First-principles data

formula & symmetry & case & functional & result \\
\hline
CdZn₅S₆ & R3, #146 & neutral sulfur self-interstitial, 24-atom cell & DFT-HSE06 & calculated maximum gap around the Fermi energy 2.997 eV; calculated gap between the highest occupied and lowest unoccupied levels 2.997 eV \\
AgPSe & Pnma, #62 & (100) surface plane, 6.1 Å film & MS-PBEl & electronic density of states near the Fermi level (within about 0.2 eV) 0.163 states/eV per atom \\
CaMgSbI & R-3m, #166 & free-standing 2D crystal, 2 layers & HSE12+SOC & CBM depth below vacuum 3.41 eV \\
Pb₆S₂Se₃Te & P-3m1, #164 & neutral selenium vacancy defect (site 1 of 2), 48-atom cell, from the pure elements & DFT-PBEsol & formation enthalpy 2.10 eV \\